Within r2SCAN, Pt12GaSn3 (P4/mmm) is found to have a plasma frequency of 2.06 eV, a rms Fermi velocity of 2.76 ×10⁵ m/s, a resistivity times mean free path of 34.6 ×10⁻¹⁶ Ω m², a lowest plasma frequency of 1.30 eV, a highest plasma frequency of 2.36 eV and a resistivity times mean free path along best axis of 26.9 ×10⁻¹⁶ Ω m².
FeNi3Zn2 (P4/mmm) was studied in r2SCAN, where its elastic constant (C11) equals 235 GPa, its elastic constant (C12) equals 105 GPa, its elastic constant (C13) equals 164 GPa, its elastic constant (C33) equals 210 GPa, its elastic constant (C44) equals 117 GPa and its elastic constant (C66) equals 59.7 GPa.
Within r2SCAN, Al3PtLu3Si2 (P-62m) is found to have a mean Bader charge (Lu) of 1.52 e, a mean Bader charge (Pt) of -3.99 e, a mean Bader charge (Al) of 1.47 e and a mean Bader charge (Si) of -2.49 e.
Within r2SCAN+rVV10, C11H8IN3O (P-1) is found to have a hole mass (at 3° from [1−11]) of 1.2 m_e and a hole mass (at 16° from b) of 5.5 m_e.
AgZn2GaTe4 (I-42m) was studied in r2SCAN+rVV10, where its bulk modulus equals 51 GPa.
AlRu5Nb4 (P4/mmm) was studied in r2SCAN, where its field gradient Vzz (Al) equals -1.01 ×10²¹ V/m², its field gradient's asymmetry (Al) equals 0.00, its quadrupole coupling size (Al) equals 3.59 MHz and its highest NQR line (Al) equals 1.08 MHz.
Zn16AgZr2 (R3m) was studied in r2SCAN, where its mean Bader basin volume (Zr) equals 16.7 Å³, its mean Bader basin volume (Ag) equals 18.3 Å³ and its mean Bader basin volume (Zn) equals 14.4 Å³.
Within r2SCAN + SOC, TiCs3F7 (P4/mbm) is found to have a valence spin splitting of 0.00 meV, a valence spin splitting coefficient α of 0.00 eV Å, a conduction spin splitting of 0.00 meV and a conduction spin splitting coefficient α of 0.00 eV Å.